formula	system	method	remark	stable charge across the gap of Si [e]
V_O–2H complex near the Si4O5N2/Si(001) interface	1.5 Å into the amorphous Si4O5N2 from interface 1	TASK	one site in one model; shallow levels aren't counted	0.00
V_Si near the HfSiO4/Si(001) interface	3.1 Å into the Si from interface 1, the upper (001) face of Si against HfSiO4	hybrid DFT (HSE06)	one site in one model; shallow levels aren't counted; includes a wider rearrangement of the stack; the defect moves or rebonds away from this site	0.00
near-interface O vacancy in interface model 3 of SiO2 on Si(001)	5.6 Å into the amorphous SiO2 from interface 1	hybrid DFT (HSE06)	one site in one model; shallow levels aren't counted	0.00